At the PBEsol level, the point defect V<sub>Ti</sub>[0] in TiCdO<sub>3</sub> (Imma) (40-atom supercell, referenced to the pure elements) shows a defect formation enthalpy ΔH<sub>f</sub> of 15.08 eV. At the PBEsol level, the point defect V<sub>C</sub>[0] in Ti<sub>2</sub>Hf<sub>2</sub>CN<sub>3</sub> (R-3m) (32-atom supercell, referenced to the pure elements) shows a defect formation enthalpy ΔH<sub>f</sub> of 1.19 eV. According to PET-OMat-S (machine-learned potential), the point defect V<sub>Ge</sub>[0] (next to 4 Hf, 2 Si and 2 Ti) in ordered Hf<sub>0.5</sub>Ti<sub>0.5</sub>Si<sub>1.5</sub>Ge<sub>0.5</sub> (Cm) (24-atom supercell, referenced to the pure elements) has a defect formation enthalpy ΔH<sub>f</sub> of 0.91 eV. According to r²SCAN+D4, the point defect V<sub>P</sub>[0] (site 1 of 2) in Ga<sub>4</sub>NP<sub>3</sub> (P-4m2) (32-atom supercell, referenced to the pure elements) has a defect formation enthalpy ΔH<sub>f</sub> of 3.47 eV. According to MACE-MPA-0 (machine-learned potential), the point defect V<sub>Pt</sub>[0] in PtTe (R-3m) (Pt-rich case, periodic cell with 28 atoms) (remark: doubtful: it includes the strain energy of another functional's geometry) has a defect formation enthalpy ΔH<sub>f</sub> of 1.81 eV. At the r2SCAN level, the point defect Pb<sub>I</sub>[0] (4-fold site) in PbLi<sub>4</sub>Se<sub>2</sub>I<sub>2</sub> (P4/mmm) (36-atom supercell, referenced to the pure elements) (remark: doubtful: it includes the strain energy of another functional's geometry) shows a defect formation enthalpy ΔH<sub>f</sub> of 2.75 eV. According to PBEsol, the point defect Co<sub>Mo</sub>[0] in ordered Mo<sub>0.5</sub>W<sub>0.5</sub>Co<sub>2</sub> (F-43m) (24-atom supercell, referenced to the pure elements) has a defect formation enthalpy ΔH<sub>f</sub> of 0.64 eV. At the PET-MAD-S 1.6 (machine-learned potential) level, a neutral Sn-on-Mo antisite in Mo6SnS8 (R-3) (30-atom cell, from the pure elements) shows a defect formation enthalpy ΔH<sub>f</sub> of 2.94 eV. At the LDA level, a neutral Te-on-S antisite in TiSTe (P3m1) (27-atom cell, from the pure elements) (remark: doubtful: it includes the strain energy of another functional's geometry) shows a defect formation enthalpy ΔH<sub>f</sub> of 1.60 eV. According to PBEsol, the point defect V<sub>Sn</sub>[0] in Sn<sub>6</sub>CuAu<sub>5</sub> (R-3) (24-atom supercell, referenced to the pure elements) has a defect formation enthalpy ΔH<sub>f</sub> of 1.49 eV. According to LDA, the point defect V<sub>Sn</sub>[0] (site 3 of 3) in Sn<sub>5</sub>CdO<sub>6</sub> (Pmm2) (24-atom supercell, referenced to the pure elements) has a defect formation enthalpy ΔH<sub>f</sub> of 2.61 eV. At the LDA level, a neutral Mo vacancy (site 2 of 2) in WMoS2Se2 (Pm) (24-atom cell, from the pure elements) (remark: doubtful: it includes the strain energy of another functional's geometry) shows a defect formation enthalpy ΔH<sub>f</sub> of 5.72 eV. At the r2SCAN level, the point defect C<sub>i</sub>[0] in Ti<sub>2</sub>CS (P6<sub>3</sub>/mmc) (32-atom supercell, referenced to the pure elements) shows a defect formation enthalpy ΔH<sub>f</sub> of 3.46 eV. According to MACE-MPA-0 (machine-learned potential), a neutral Ge-on-Si antisite (site 4 of 5) in SiGe (Cm) (30-atom cell, Ge-rich) has a defect formation enthalpy ΔH<sub>f</sub> of 0.05 eV. According to PET-OMat-S (machine-learned potential), the point defect V<sub>Te</sub>[0] (site 1 of 4) in ordered InTe<sub>0.5</sub>Se<sub>0.5</sub> (P1) (32-atom supercell, referenced to the pure elements) (remark: doubtful: it includes the strain energy of another functional's geometry) has a defect formation enthalpy ΔH<sub>f</sub> of 1.20 eV. At the PET-OMat-S (machine-learned potential) level, a neutral Si vacancy (next to 2 Co, 2 Ni and 6 Si) in CoNi3Si8 (Cmmm) (24-atom cell, from the pure elements) shows a defect formation enthalpy ΔH<sub>f</sub> of 1.61 eV. At the r2SCAN level, the point defect V<sub>O</sub>[0] (site 6 of 6) in TaZrHf<sub>2</sub>O<sub>8</sub> (Amm2) (24-atom supercell, referenced to the pure elements) (remark: doubtful: it includes the strain energy of another functional's geometry) shows a defect formation enthalpy ΔH<sub>f</sub> of 5.03 eV. According to r²SCAN+D3(BJ)-ATM, the point defect V<sub>O</sub>[0] (site 3 of 3) in SiO<sub>2</sub> (Ima2) (Si-rich case, periodic cell with 36 atoms) (remark: doubtful: it includes the strain energy of another functional's geometry) has a defect formation enthalpy ΔH<sub>f</sub> of 1.30 eV. At the r2SCAN level, the point defect V<sub>Cs</sub>[0] in IrLiCs<sub>2</sub>C<sub>6</sub>N<sub>6</sub> (Fm-3m) (32-atom supercell, referenced to the pure elements) (remark: doubtful: it includes the strain energy of another functional's geometry) shows a defect formation enthalpy ΔH<sub>f</sub> of 5.81 eV. At the PBEsol level, a neutral In vacancy in In4SbP3 (P-43m) (32-atom cell, from the pure elements) shows a defect formation enthalpy ΔH<sub>f</sub> of 2.51 eV. According to PBEsol, a neutral Te vacancy in a sheet of GaGeTe (24-atom cell, from the pure elements) has a defect formation enthalpy ΔH<sub>f</sub> of 2.49 eV. According to PBE, the point defect Ta<sub>W</sub>[0] in W<sub>2</sub>TaC<sub>3</sub> (P-6m2) (24-atom supercell, referenced to the pure elements) (remark: doubtful: it includes the strain energy of another functional's geometry) has a defect formation enthalpy ΔH<sub>f</sub> of 0.13 eV. At the PBEsol level, the point defect V<sub>N</sub>[0] (site 2 of 6) in Al<sub>2</sub>GaN<sub>3</sub> (Cm) (36-atom supercell, referenced to the pure elements) shows a defect formation enthalpy ΔH<sub>f</sub> of 6.08 eV. At the AM05 level, a neutral Sb vacancy (next to 1 Al and 3 Ga) in GaAlSb2 (R3m) (28-atom cell, from the pure elements) (remark: doubtful: it includes the strain energy of another functional's geometry) shows a defect formation enthalpy ΔH<sub>f</sub> of 3.12 eV.